DFT results

DFT-r2SCAN predicts that Au3CoNi2O6 (No. 12) (remark: not the ground state) has a density of states within about 0.4 eV of the Fermi energy of 0.425 states/eV per atom, a DOS spin polarization near EF of 56.20 %, a Γ-point frequency of the computational cell's topmost phonon branch of 624.4 cm-1 and a largest local magnetic moment (spin contribution) of 1.246 μ_B.
HSE12s gives Ba5Ga (No. 123) a density of states within about 0.4 eV of the Fermi energy of 1.261 states/eV per atom.